Computed values

Calculations on Pt(MeCp)Me3 adsorbed on bare Ir(111) (coverage 0.98 × 10¹⁴ cm⁻², molecular state) with rev-vdW-DF2 yield a shortest bond from adsorbate C to surface Ir of 2.15 Å.